First-principles data

Ir3Ru7 (space group P3m1) by DFT-PBEsol → density of states within about 0.4 eV of the Fermi energy 0.840 states/eV per atom
ZrHf6N7 (space group C2/m), chlorine atom occupying a nitrogen lattice site (ClN) (site 1 of 4), 7.14% Cl doping by DFT-r2SCAN → density of states within about 0.4 eV of the Fermi energy 0.280 states/eV per atom
NbMoN2 (space group P-3m1), Mn substituting for Mo, 1 in 8 by DFT-PBEsol → density of states within about 0.4 eV of the Fermi energy 0.369 states/eV per atom, spin polarization P close to the Fermi level 10.93 %, net magnetic moment of the simulation cell (spin only) 4.128 μ_B, largest local spin magnetic moment μ_spin 3.631 μ_B
WTaS4, atomically thin sheet by WC → density of states within about 0.4 eV of the Fermi energy 0.411 states/eV per atom
Ga3In2Sb5 (space group R3m), Ge substituting for Sb (site 5 of 5), 20% Ge by DFT-r2SCAN → density of states within about 0.4 eV of the Fermi energy 0.239 states/eV per atom
Au4Ti (space group I4/m), vanadium atom occupying a titanium lattice site, 25% V doping by WC → density of states within about 0.4 eV of the Fermi energy 0.559 states/eV per atom, spin polarization P close to the Fermi level 28.11 %, net magnetic moment of the simulation cell (spin only) 2.045 μ_B, largest local spin magnetic moment μ_spin 2.199 μ_B
Sn14GeC (space group F-43m) by DFT-PBE → density of states within about 0.4 eV of the Fermi energy 0.268 states/eV per atom, alloy formation enthalpy from the P-43m parent compounds Sn7Ge and Sn7C 12.04 meV/atom, modulus of rigidity (Hill average) 18.32 GPa, modulus of elasticity (Hill average) 47.73 GPa, max. Γ phonon freq. (computed cell) 367.3 cm^-1
Ga2CuSiN4 (space group P-6m2), neutral vacancy on the nitrogen sublattice (VN) (next to 3 Cu), cell size N_atoms = 32 by PBE+D3 → density of states within about 0.4 eV of the Fermi energy 0.289 states/eV per atom
Fe3Co3LiSiGe3 (space group R3m) by DFT-PBE → density of states within about 0.4 eV of the Fermi energy 0.804 states/eV per atom, spin polarization P close to the Fermi level -37.73 %, largest local spin magnetic moment μ_spin 1.863 μ_B, alloy formation enthalpy from the R3m parent compounds LiCo3Fe3Ge4 and LiCo3Fe3Si4 -3.53 meV/atom
ordered Ge0.5Si2Sn0.5C2 (space group Cm), neutral vacancy on the carbon sublattice (VC) (site 1 of 4), cell size N_atoms = 30 by DFT-r2SCAN → density of states within about 0.4 eV of the Fermi energy 0.179 states/eV per atom
L12 Pd3Fe (space group Pm-3m), Zn substituting for Fe, 1 in 8 by LDA (VWN) → density of states within about 0.4 eV of the Fermi energy 1.035 states/eV per atom, spin polarization P close to the Fermi level -38.12 %, net magnetic moment of the simulation cell (spin only) 29.13 μ_B, largest local spin magnetic moment μ_spin 3.257 μ_B
Mg5AlZn2 (space group Amm2) by DFT-r2SCAN → density of states within about 0.4 eV of the Fermi energy 0.328 states/eV per atom
TlBPAs (space group R3m), germanium atom occupying an arsenic lattice site (GeAs), 25% Ge doping by PBE+D3(BJ) → density of states within about 0.4 eV of the Fermi energy 0.175 states/eV per atom
Mg5Ge (space group R32), In substituting for Mg (next to 3 Ge and 9 Mg), 1 in 20 by RPBE (remark: doubtful) → density of states within about 0.4 eV of the Fermi energy 0.441 states/eV per atom
C15 Cr2Nb (space group Fd-3m), neutral vacancy on the niobium sublattice (VNb), cell size N_atoms = 24 by TPSS (remark: doubtful: the average over energy may be far from the value at the Fermi level itself, and can even change the other way) → density of states within about 0.4 eV of the Fermi energy 0.906 states/eV per atom
ordered TiTa0.5Nb0.5VN3 (space group C2) by rVV10 → density of states within about 0.4 eV of the Fermi energy 0.566 states/eV per atom